Computed values

With r²SCAN, we obtain for Tc3N (space group P-6m2) a compression modulus of 349 GPa.
With r²SCAN, we obtain for K7Th6F31 (space group R3) a compression modulus of 46 GPa.